Computed values

ordered Cd₀.₈Zn₀.₂S₀.₈Se₀.₂ [R3m, #160], under biaxial strain of +2.4% in the (0001) plane; rev-vdW-DF2; atomic volume 26.1 A^3/atom
ordered In₀.₅Ga₀.₅Se [Pmn2₁, #31]; LDA; atomic volume 23.0 A^3/atom
ordered In₀.₅Ga₀.₅N [P4̄m2, #115], 20 GPa; PBEsol+D3(BJ); atomic volume 12.1 A^3/atom
Hf8Rh2AgAu [I4/mmm]; r2SCAN; atomic volume 19.5 A^3/atom